Computed values

## RbLiAg2Te2 (space group P-3m1)
TASK results
hole mass (harmonic mean over directions): 0.330 m_e

## trigonal Mg4 O8 Si1 Sn1 (space group P3m1), -1% uniaxial strain along [1-100]
r2SCAN meta-GGA results
hole mass (harmonic mean over directions): 3.713 m_e
energy relative to the unstrained cell: 0.397 meV/atom
uniaxial stress, positive in tension: -1.054 GPa

## orthorhombic Hf4 O4 S3 Te1 (space group Amm2)
r2SCAN+D3(BJ) results
hole mass (harmonic mean over directions): 0.420 m_e
energy relative to the I4mm order with 57% unlike pairs: 2.885 meV/atom

## cubic Hf1 O2 (space group Pa-3), on the lattice of PtO2
r2SCAN meta-GGA results
remark: doubtful
hole mass (harmonic mean over directions): 0.985 m_e